{"formula": "ScGaS3 (10-10) surface", "sg": "P61", "xc": "DFT (r2SCAN)", "ionization energy [eV]": 6.3}
{"formula": "KFePtO4 (001) surface", "sg": "P21/m", "xc": "r2SCAN+U", "ionization energy [eV]": 1.8}
{"formula": "ordered SnTe0.2S0.8 (010) surface", "sg": "Cmc21", "xc": "DFT (r2SCAN)", "ionization energy [eV]": 4.7}
{"formula": "KMgPO4 (100) surface", "sg": "Pna21", "xc": "DFT (r2SCAN)", "ionization energy [eV]": 5.4}
{"formula": "CaLu2O4 (001) surface", "sg": "Pnma", "xc": "DFT (r2SCAN)", "ionization energy [eV]": 5.6}
{"formula": "CsSnSb (001) surface", "sg": "Pnma", "xc": "DFT (r2SCAN)", "ionization energy [eV]": 3.5}
{"formula": "BONH2 (010) surface", "sg": "P-1", "xc": "r2SCAN+rVV10", "ionization energy [eV]": 6.3}
{"formula": "Rb3KLi2Fe2F12 (102) surface", "sg": "P4/nmm", "xc": "DFT (r2SCAN)", "ionization energy [eV]": 5.6}
{"formula": "GdAgTi2O6 (010) surface", "sg": "Pmn21", "xc": "DFT (r2SCAN)", "ionization energy [eV]": 6.2}
{"formula": "ordered Sn0.5Si0.5 (10-10) surface", "sg": "P63mc", "xc": "DFT (r2SCAN)", "ionization energy [eV]": 4.6}
{"formula": "Pt2Hf3O10 (401) surface", "sg": "C2/m", "xc": "DFT (r2SCAN)", "ionization energy [eV]": 6.5}
{"formula": "KTlRe2O8", "sg": "P-1", "case": "(110) surface", "xc": "DFT (r2SCAN)", "ionization energy [eV]": 6.5}
{"formula": "MgSiN2 (010) surface", "sg": "Pmc21", "xc": "DFT (r2SCAN)", "ionization energy [eV]": 4.5}
{"formula": "Rb2BeSnTe4", "sg": "Fddd", "case": "(001) surface", "xc": "r2SCAN+rVV10", "ionization energy [eV]": 4.6}
{"formula": "trirutile Ta2VO6 (110) surface", "xc": "r2SCAN+U", "ionization energy [eV]": 4.8}
{"formula": "CsAlSi16 (111) surface", "sg": "Fd-3m", "xc": "DFT (r2SCAN)", "ionization energy [eV]": 3.9}
{"formula": "SrBeI4 (100) surface", "sg": "I41/amd", "xc": "r2SCAN+rVV10", "ionization energy [eV]": 6.5}
{"formula": "Ga2Ge2S7 (110) surface", "sg": "Cmc21", "xc": "DFT (r2SCAN)", "ionization energy [eV]": 6.5}
{"formula": "In4AsP3", "sg": "I-42m", "case": "(104) surface", "xc": "r2SCAN+rVV10", "ionization energy [eV]": 5.3}
{"formula": "dibasic lead sulfate (Pb3O2(SO4))", "sg": "P21/m", "case": "(001) face", "xc": "DFT (r2SCAN)", "ionization energy [eV]": 6.9}
{"formula": "Gd2TiO5", "sg": "Pnma", "case": "(210) surface", "xc": "DFT (r2SCAN)", "ionization energy [eV]": 6.4}
{"formula": "Mg4Cu3AgSb4 (001) surface", "sg": "I-4c2", "xc": "r2SCAN+rVV10", "ionization energy [eV]": 4.3}
{"formula": "Hg2GaCl5 (010) surface", "sg": "P2/c", "xc": "r2SCAN+rVV10", "ionization energy [eV]": 7.7}
{"formula": "Ga2SiO5 (010) surface", "sg": "P-1", "xc": "DFT (r2SCAN)", "ionization energy [eV]": 7.5}